Calculations on FeMnBi₂O₆ [P2₁/c] with PBE+U yield a mean atomic volume of 12.5 Å³/atom.